Simulation summary

Crystal & Space group & Case & Functional & Result \\
\hline
Sr2Mg2PdPtSi4 & C222 & - & TM & volume 19 Å3/atom \\
CdHgZn2Te4 & Cm & +2% axial strain along [100] at fixed cross-section & hybrid DFT (HSE06) & lowest ω_opt(Γ) (< 0 if imaginary) 29.31 1/cm \\